DFT results

Within r2SCAN, Ru in Fm-3m (in tension along [110], other stresses relaxed) is found to have a stiffness of the softest long-wavelength acoustic wave (at 2.5% tensile strain) of 118.2 GPa.

Within r2SCAN, GaAs in F-43m (under a constant hydrostatic pressure of 8 GPa, in tension along [100], other stresses relaxed, stress and strain counted from the hydrostatic state) (remark: past the first instability in r2SCAN) is found to have a stiffness of the softest long-wavelength acoustic wave (at 25% tensile strain) of -0.1 GPa.

Within r2SCAN, HfO2 in Pca21 (polar orthorhombic structure, axes b < c < a, in shear on (001) along [100], other stresses relaxed) is found to have a stiffness of the softest long-wavelength acoustic wave (at 7% shear strain) of 21.6 GPa.

Within r2SCAN, MoP in P-6m2 (WC-type structure, in tension along [0001], other stresses relaxed) (remark: past the first instability in r2SCAN) is found to have a stiffness of the softest long-wavelength acoustic wave (at 17.5% tensile strain) of 50.7 GPa, a stiffness of the softest long-wavelength acoustic wave (at 20% tensile strain) of 40.6 GPa and a stiffness of the softest long-wavelength acoustic wave (at 32.5% tensile strain) of -9.8 GPa.